Calculated properties

| formula | space group | case | functional | average outward breathing displacement of the defect's nearest neighbours [Å] | greatest distance moved by any host atom [Å] |
|---|---|---|---|---|---|
| Rh3Ge2 | P-3m1 | neutral Rh vacancy (12-fold site), 30-atom cell | r2SCAN | -0.027 | 0.077 |
| Fr$_2$GeP$_2$ | Ibam | neutral P vacancy (V$_{\mathrm{P}}$), 30-atom cell | HSE06 | -0.042 | 0.281 |
| TlZnCl3 | C2/m | neutral Zn vacancy, 30-atom cell | PBEsol | 0.165 | 0.581 |
| Ba3MgO | Pm-3m | neutral Mg vacancy, 40-atom cell | PBEsol | 0.017 | 0.229 |